Calculated properties

DFT-r2SCAN predicts that a free-standing 0.45 nm diameter [0001] nanowire of Al3Ir (space group P63/mmc) (8 atoms per repeat, as Al6Ir2) (remark: not checked against measurements; partly reconstructed from the ideal cut; magnetic here, unlike the bulk, perhaps spuriously) has an excess energy over the bulk crystal (0 K) of 1.609 eV/atom and an excess energy per nominal surface area (0 K) of 1.89 J/m². r2SCAN ΔSCF on r2SCAN+rVV10 geometries predicts that an O atom (bonded to C, and to Hf of the surface; accepting an H bond from O) of intact adsorbed hexafluoroacetylacetone (enol) on hydroxylated monoclinic HfO2(001), with 7.6 bridging OH per nm² (coverage 0.95 per nm²) (remark: not checked against measurements; at best metastable, as a reacted form is lower) has a core-level O 1s binding-energy shift (relative to O bonded to C in gaseous Hhfac) of -2.37 eV, an initial-state part of the O 1s shift (relative to O bonded to C in gaseous Hhfac) of -1.18 eV and a final-state (screening) part of the O 1s shift (relative to O bonded to C in gaseous Hhfac) of -1.19 eV. optB88-vdW//rev-vdW-DF2 gives CH3N(CH3)CH2CH adsorbed on Al-terminated NiAl(100) (remark: the same calculation in rev-vdW-DF2 missed its lab check) a formation energy (against CH4(g), NH3(g) and H2(g)) of 1.97 eV. HISS predicts that V_O defect in the interface region of a-Y<sub>2</sub>O<sub>3</sub> on a-SiO<sub>2</sub> (a-SiO<sub>2</sub> side, 4.3 Å from interface 1, site with 2 Si nearest neighbors, Fermi level at the valence band maximum of a-Y<sub>2</sub>O<sub>3</sub>, O<sub>2</sub> molecule reference) (remark: one site in one model; not converged with the cell's size; not checked against measurements) has a formation energy (charge +2) of 1.65 eV. r2SCAN+rVV10 predicts that the reaction ZrBr4* → Zr vacancy + ZrBr4(g) at a top Zr atom (originally bonded to 6 F) on β-ZrF4(-111) (1.80 nm² cell) (remark: not checked against measurements; a state may be metastable) has a desorption energy of the etch product of 1.26 eV. harmonic transition-state theory on optB88-vdW//rev-vdW-DF2 predicts that the reaction SiF4* → SiF3* + F* on Si-terminated Mo3Si(110) precovered with 14.8 F per nm² (1.35 nm² cell) (remark: the same calculation in rev-vdW-DF2 missed its lab check on clean surfaces' barriers; the layer has a lower arrangement that the search missed; the barrier may be too high, as the path starts above the reactants' lowest state; the surface itself rearranges; counts from the reactant's rearranged layer; the top may be too high, as its layer is in a higher form than the reactant's; may include a further rebuilding of the surface) has a log10 of the reaction probability per collision from the gas (300 °C, if the layer doesn't block it) of -23.6. PBEsol on rescaled r2SCAN geometries gives a free-standing 0.96 nm diameter [111] nanowire of OsAl (space group Pm-3m, #221) (28 atoms per unit cell, composition Al<sub>14</sub>Os<sub>14</sub>) (remark: not checked against measurements) an excess energy over the bulk crystal (0 K) of 1.005 eV/atom and an excess energy per nominal surface area (0 K) of 2.88 J/m². DFT-r2SCAN gives N trapped at a vacancy of C in TiC (space group Fm-3m, #225) (N coordinated by 6 Ti, vacancy formation energy included, N referenced to N<sub>2</sub> gas and removed C to elemental C) (remark: not checked against measurements) a solution energy (without zero-point energy) of -2.22 eV and a solution energy (with zero-point energy) of -2.20 eV. DFT-r2SCAN predicts that B on Al's site next to Mg on Al's site in wurtzite AlN (space group P63mc) (charge 0, Cs symmetry, local vibrational mode: the highest of 3, mainly a stretch of N-B) has a share of the mode's kinetic energy (on the defect's B) of 0.61, a share of the mode's kinetic energy (on an N 1.47 Å from the defect's B) of 0.31 and an angle of the motion from the c axis (for the defect's B) of 14 degrees. RPBE//rev-vdW-DF2 gives the elementary step CCO* → CO* + C* on RuAl(110) with mixed Al/Ru termination (remark: not checked against measurements) a reaction energy (each species adsorbed separately) of -1.11 eV. HSE06 on r2SCAN geometries predicts that an O atom (bonded to 1 In, 1 Ga and 2 Zn; 2.53 Å from the defect) at interstitial H (charge -1; as H on metal; nearest metals In at 1.8 Å, Zn at 1.9 Å, Ga at 2.7 Å, Zn at 2.8 Å and In at 3.6 Å) in a-In–Ga–Zn–O with cation ratio In:Ga:Zn = 2:1:2 (remark: such values missed their lab check; a learned potential made the glass; usually not the lowest form at this charge; includes a lasting rearrangement of the glass) has a quadrupole coupling C_Q of ¹⁷O of 2.42 MHz. ωB97M-V//r2SCAN+rVV10 predicts that the reaction Cu* + Cl* + THF(g) → Cu vacancy + CuCl(THF)(g) at a top Cu atom (originally bonded to 3 Cl) on CuCl(110) (surface area of 1.60 nm² per cell) (remark: not checked against measurements; the whole slab distorted, so it may not be the real surface) has an overall reaction energy per atom removed of 1.33 eV. DFT-r2SCAN gives an O atom (bonded to 2 In and 2 Zn; 3.23 Å from the defect) at an O vacancy holding one H (charge -1; as H on metal; the missing O was bonded to 2 In, 1 Ga and 1 Zn; nearest metals Ga at 1.6 Å, In at 2.1 Å, In at 2.2 Å, Zn at 2.9 Å and Zn at 3.0 Å) in a-In–Ga–Zn–O with cation ratio In:Ga:Zn = 3:2:1 (remark: such values missed their lab check; a learned potential made the glass; it may ionize in a larger cell; metals trap two of the electrons, and in HSE06 such forms are almost never as stable as charge +1) a quadrupole coupling C_Q of ¹⁷O of 2.67 MHz and a field-gradient asymmetry η of 0.45. r2SCAN on HSE06 geometries gives Pd at a substitutional site in C (space group Fd-3m, #227) (charge 0, spin 1, about C3v symmetry, nucleus: C with 4 C at 1.48 to 1.56 Å, 2.59 Å from the atom with the most spin, mean of 6 alike) (remark: in a test radical the isotropic part was over 25% off the all-electron value) an isotropic ¹³C hyperfine coupling a of -5.33 MHz and an axial ¹³C hyperfine coupling b (A∥ = a + 2b) of 0.66 MHz. ωB97X-D3(BJ) predicts that the gas-phase reaction Ru(C2H5)Cp(CO)2 + Si(NH2)(OSiH3)3 → Ru(NH2)Cp(CO)2 + Si(OSiH3)3(CH2CH3) (second reactant: a molecular model of an amino group on oxide; surface modeled: silicon oxynitride) has a reaction entropy at 298 K and 1 bar of 7.1 J/(mol K) and a zero-point contribution to the reaction enthalpy of -0.5 kJ/mol. DFT-r2SCAN predicts that P-for-Ru substitution in amorphous Ru<sub>46</sub>W<sub>28</sub>N<sub>26</sub> (site-averaged) (remark: a learned potential made the glass) has a Bader charge of P of -0.42 e, a Bader volume of P of 14.5 Å³, a magnetic moment of P of 0 μB and a distance from P to its nearest atom of 2.35 Å. optB86b-vdW on r2SCAN geometries gives vacancy-mediated migration of Be in TiAl<sub>3</sub> (space group I4/mmm, #139) (Al-site substitutional–vacancy pair, vacancy also on the Al site) (remark: the same calculation in r2SCAN missed its lab check) an activation energy of diffusion at a fixed vacancy concentration of 0.97 eV. DFT-r2SCAN predicts that a Ga atom (bonded to 4 O; 3.77 Å from the defect) at an O vacancy with one H 2.5 Å away (charge -1; as H on metal; the missing O was bonded to 3 Ga; the metals nearest to the vacant site are Ga at 1.1 Å, Ga at 1.6 Å, Ga at 2.5 Å, Ga at 3.1 Å and Ga at 3.4 Å) in Ga<sub>2</sub>O<sub>3</sub> with an amorphous structure (remark: such values missed their lab check; a learned potential made the glass; metals trap two of the electrons) has a quadrupole coupling C_Q of ⁷¹Ga of -16.9 MHz and a field-gradient asymmetry η of 0.72. TASK on r2SCAN geometries gives GaAlAs2 (P-4m2) with Te on 3.12% of the As sites (6.8×10²⁰ cm⁻³) (ordered alloy, periodic array of neutral dopants, at the undoped r2SCAN lattice, no spin-orbit coupling) (remark: the same calculation in HSE06 missed its lab check) a theoretical change in the band gap on doping (between the host-like band edges) of -0.006 eV. G0W0@ωB97X-D3(BJ)//ωB97X-D3(BJ) predicts that gaseous MoCl5(NHtBu) (name: (tert-butylamido)pentachloromolybdenum) (remark: not checked against measurements) has a binding energy of occupied level 19 (counted from the highest, with levels of like energy grouped) of 16.7 eV, a binding energy of occupied level 20 (counted from the highest, with levels of like energy grouped) of 17.1 eV, a binding energy of occupied level 21 (counted from the highest, with levels of like energy grouped) of 19.4 eV, a binding energy of occupied level 22 (counted from the highest, with levels of like energy grouped) of 23.2 eV, a binding energy of occupied level 23 (counted from the highest, with levels of like energy grouped) of 24.2 eV and a binding energy of occupied level 24 (counted from the highest, with levels of like energy grouped) of 24.4 eV. r2SCAN+rVV10 predicts that MoS2 (space group P63/mmc) (2H polytype, in tension along [10-10], other stresses relaxed) has a true tensile stress (at 1% tensile strain) of 2.09 GPa, a true tensile stress (at 2.5% tensile strain) of 5.03 GPa, a true tensile stress (at 5% tensile strain) of 9.40 GPa, a true tensile stress (at 7.5% tensile strain) of 13.2 GPa, a true tensile stress (at 10% tensile strain) of 16.4 GPa and a true tensile stress (at 12.5% tensile strain) of 19.1 GPa. DFT-HSE06 predicts that the Na-B pair (Na<sub>i</sub>–B<sub>Si</sub>) in α-quartz SiO<sub>2</sub> (space group P3<sub>2</sub>21, #154) (lowest formation energy configuration for each q) (remark: the supercell may bias an open shell's anisotropy; not checked against measurements) has a transition level above the valence band top at a hydrostatic volume change of -1.5% (+1/0) of 1.101 eV, a transition level above the valence band top at a hydrostatic volume change of +1.5% (+1/0) of 1.164 eV, a transition level above the valence band top at -2% biaxial strain in the (001) plane (+1/0) of 1.069 eV, a transition level above the valence band top at +2% biaxial strain in the (001) plane (+1/0) of 1.206 eV, a transition level above the valence band top at -1% strain under uniaxial stress along [100] in the most favourable orientation (+1/0) of 1.132 eV and a transition level above the valence band top at +1% strain under uniaxial stress along [100] in the most favourable orientation (+1/0) of 1.179 eV. RPBE on rescaled rev-vdW-DF2 geometries gives Pd substituting for one Si atom in the outermost atomic layer of Si-terminated CoSi<sub>2</sub>(111) (remark: the same calculation in rev-vdW-DF2 missed its lab check on pure metals; the thin clean slab is slightly more stable with its upper planes slid) a substitution energy (Pd taken from solid Pd, Si returned to solid Si) of 0.81 eV and a segregation energy (from the like site 6.1 Å deep, negative if this site is favored) of 0.04 eV. DD-PBE0 on HSE06 geometries gives a vanadium substitutional on Ti in tetragonal SrTiO<sub>3</sub> (space group I4/mcm, #140) (charge -1, spin 1, about C1 symmetry, nucleus: V with 6 O at 1.96 to 2.03 Å, part of the defect and with the most spin) (remark: not checked against measurements; some of the distortion may be the host's own) a quadrupole coupling eQVzz/h of ⁵¹V of 7.41 MHz.